Calculated properties

DFT-PBEsol run on Mg2GeSiN4 in Pc, #7 finished: hole eff. mass (directional harmonic avg.) = 1.641 mₑ
rev-vdW-DF2 run on HfPtS2Se2 in Pm, #6, two-dimensional crystal, 1-layer slab finished: hole eff. mass (directional harmonic avg.) = 0.317 mₑ
DFT-PBEsol run on Al3InAs4 in P-43m, #215 finished: hole eff. mass (directional harmonic avg.) = 0.210 mₑ
DFT-PBE run on Ta2NbVO10 in Pm, #6 finished: hole eff. mass (directional harmonic avg.) = 2.415 mₑ
DFT (LDA) run on LiBiI4 in Imma (remark: doubtful) finished: hole eff. mass (directional harmonic avg.) = 1.135 mₑ
DFT (LDA) run on HfZrSe4 in P21/m, sheet, 2 layers (remark: doubtful: the gap is so narrow that the bands may be inverted) finished: hole eff. mass (directional harmonic avg.) = 0.161 mₑ
r2SCAN+D3(BJ) run on beta-PbO in Pbcm, sheet, 2 layers (remark: doubtful) finished: hole eff. mass (directional harmonic avg.) = 3.166 mₑ
GFN1-xTB (tight binding) run on Mo2S3Se, sheet finished: hole eff. mass (directional harmonic avg.) = 1.346 mₑ
vdW-DF-C09 run on CsRbBa2I6 in Pmn21, #31 finished: hole eff. mass (directional harmonic avg.) = 1.003 mₑ
PBE+D2 run on MgSn3O4 in Pmm2, #25 finished: hole eff. mass (directional harmonic avg.) = 0.656 mₑ
mBJ run on Sn2SiGeO8 in Pmmm, #47 finished: hole eff. mass (directional harmonic avg.) = 2.209 mₑ
PBE+D3(BJ) run on Ge2CO2 in I-4m2, #119, two-dimensional crystal, 2 layers thick (remark: doubtful) finished: hole eff. mass (directional harmonic avg.) = 0.576 mₑ
DFT-PBE run on HgZnS2 in P3m1 finished: hole eff. mass (directional harmonic avg.) = 0.205 mₑ
DFT (LDA) run on YInAlGaO6 in R3, #146 finished: hole eff. mass (directional harmonic avg.) = 2.101 mₑ
optB88-vdW run on MoSSe in Imm2, sheet, 2 layers finished: hole eff. mass (directional harmonic avg.) = 1.157 mₑ
DFT-PBEsol run on Al2Cl3F3 in Fmmm, #69 (remark: doubtful) finished: hole eff. mass (directional harmonic avg.) = 0.898 mₑ
DFT-PBE run on Sn3SiC4 in P-43m, #215 finished: hole eff. mass (directional harmonic avg.) = 0.512 mₑ, arithmetic mean of the Voigt and Reuss shear moduli = 99.89 GPa, E_VRH = 242.8 GPa, maximum phonon frequency at Γ (simulation cell) = 670.6 1/cm, mixing energy relative to SiC and SnC in the F-43m structure = 68.53 meV/atom, ν_H = 0.215
DFT-PBEsol run on InGa2Al3As3P3 in P1, #1 finished: hole eff. mass (directional harmonic avg.) = 0.204 mₑ, mixing energy relative to InGa2Al3As6 and InGa2Al3P6 in the P1 structure = 6.985 meV/atom
DFT-PBEsol run on Zn2SnGeO6 in R3, #146 finished: hole eff. mass (directional harmonic avg.) = 2.374 mₑ, arithmetic mean of the Voigt and Reuss shear moduli = 46.68 GPa, E_VRH = 127.5 GPa, maximum phonon frequency at Γ (simulation cell) = 620.9 1/cm, ν_H = 0.365, longitudinal wave velocity of the polycrystalline aggregate = 5.880 km s⁻¹
PBE+D3 run on CsK3Pb2O6 in Pm, #6 (remark: doubtful) finished: hole eff. mass (directional harmonic avg.) = 2.227 mₑ
r2SCAN+D3(BJ) run on MoW2Se3Te3 in Cm, #8 finished: hole eff. mass (directional harmonic avg.) = 1.185 mₑ, mixing energy relative to MoSeTe and WSeTe in the R3m structure = -2.001 meV/atom
DFT-PBE run on Al3PAs2 in P3m1, #156 finished: hole eff. mass (directional harmonic avg.) = 0.265 mₑ, arithmetic mean of the Voigt and Reuss shear moduli = 41.93 GPa, E_VRH = 105.4 GPa, elastic constant C11 = 135.7 GPa, elastic constant C12 = 44.51 GPa
DFT-r2SCAN run on Ba4Y2ScInSe10 in Cm, #8 finished: hole eff. mass (directional harmonic avg.) = 0.520 mₑ, mixing energy relative to Ba2YInSe5 and Ba2YScSe5 in the Cmc21 structure = 5.418 meV/atom
DFT-r2SCAN run on InGa3B2P6 in C2, #5 finished: hole eff. mass (directional harmonic avg.) = 0.292 mₑ, maximum phonon frequency at Γ (simulation cell) = 669.4 1/cm